Task: estimate the HSE06 with spin–orbit coupling result for valence-band holes in BaAgScSe2S (space group Cmcm).
Answer: maximum PF/τ at 300 K 4.3 ×10¹⁰ W/(m K² s), maximum PF/τ at 600 K 14 ×10¹⁰ W/(m K² s) and maximum PF/τ at 900 K 26 ×10¹⁰ W/(m K² s)